regular Si-O bond near the interface of Al$_{2}$O$_{3}$ on 4H-SiC(0001), 0.0 Å into the amorphous Al2O3 from interface 1, the Si face, (0001), of 4H-SiC against Al2O3, total charge 0, reaction: Si-O + H2 → Si-H + H-O by hybrid DFT (HSE06) (remark: one path at one site in one model; not checked against measurements) -> energy change from the isolated neutral site and gaseous H$_{2}$ to the initial state 0.63 eV, TS energy referenced to the separated reactants, neutral site and gas-phase H$_{2}$ 2.94 eV, formation energy of the final state from the neutral site and gas-phase H$_{2}$ 1.80 eV